DFT results

* one additional H atom incorporated in an amorphous Ti47N33O20 matrix, in one cell, at the highest saddle of the easiest endless path, with nearby atoms Ti 1.92, Ti 2.11, O 2.17, Ti 2.27, Ti 2.45 Å away: r2SCAN (remark: a learned potential made the glass) magnitude of the imaginary mode of H in a rigid host, lowest of three modes 324 cm-1, frequency of the second-lowest of the three hydrogen vibrational modes with the host held fixed 1061 cm-1, vibrational frequency ν_max of H (highest of 3 modes, fixed host) 1291 cm-1